Calculated properties

Calculations on the etch step F2(g) → F (on a further Si and a further Si) + F (on the site's neighbour Si), with the surface's Si-Si parted (the first reaction of F2 near the Si-Si back bond of (*Si)2(*SiF)SiF; biaxially strained by +2%) on Si(100)-2×1 with the dangling bond of every dimer atom saturated by one F (1.23 nm² surface cell) with RPBE//r2SCAN+rVV10 (remark: not checked against measurements) yield a ΔE (separated reactants → product) of -5.04 eV.